Simulation summary

Within r2SCAN + a Boltzmann size-effect model, YCu2Si2 (space group I4/mmm, no. 139) (monocrystalline with (001) top facet, current flow along [100], zero surface specularity) (remark: not checked against measurements; its bulk resistivity comes from a calculation that missed its lab check) is found to have a resistivity at 295 K for a film thickness of 5 nm of 19.4 μΩ-cm, a resistivity at 295 K for a film thickness of 10 nm of 15.3 μΩ-cm and a resistivity at 295 K for a film thickness of 20 nm of 12.8 μΩ-cm. Within r2SCAN + a Boltzmann size-effect model, Y2Rh3Ge (space group R-3m, no. 166) (monocrystalline with (0001) top facet, current flow along [11-20], zero surface specularity) (remark: not checked against measurements; its bulk resistivity comes from a calculation that missed its lab check) is found to have a resistivity at 295 K for a film thickness of 5 nm of 64.2 μΩ-cm, a resistivity at 295 K for a film thickness of 10 nm of 51.7 μΩ-cm and a resistivity at 295 K for a film thickness of 20 nm of 45.3 μΩ-cm.